Simulation summary

Calculations on MgBeAsH in P3m1 with HSE06 (remark: without LO-TO splitting) yield a top zone-centre optical mode of 1571 1/cm.